Sr2OsO2S2 (space group Imm2) by DFT-PBE => E_form -1.48 eV per atom
Mn2Al2PbSi (space group P4mm) by MACE-MPA-0 (machine-learned potential) => E_form 0.01 eV per atom
Ba4GeSeTe4 (space group R3m) by MACE-MPA-0 (machine-learned potential) => E_form -1.43 eV per atom
ScPbPI2 (space group P-6m2) by r²SCAN+rVV10 => E_form -0.73 eV per atom
ordered SnSe0.5Te1.5 (space group P3m1) by PBE+D3(BJ) => E_form -0.10 eV per atom
half-Heusler YPdBi (space group F-43m) by DFT-PBE => E_form -0.95 eV per atom
Ti2Nb3ZrN6 (space group P3m1) by SevenNet-l3i5 (machine-learned potential) => E_form -1.33 eV per atom
RuCoNi (space group C2/m) by DFT-PBEsol => E_form 0.12 eV per atom
PdIrSi (space group Amm2) by PET-OMat-S (machine-learned potential) => E_form -0.51 eV per atom
Co3NiSn2 (space group Amm2) by PET-OMat-S (machine-learned potential) => E_form 0.09 eV per atom
Re3B (space group Cmcm) by DFT (LDA) => E_form -0.22 eV per atom
Ba2VRuO6 (space group P4/mmm) by DFT-PBE => E_form -2.21 eV per atom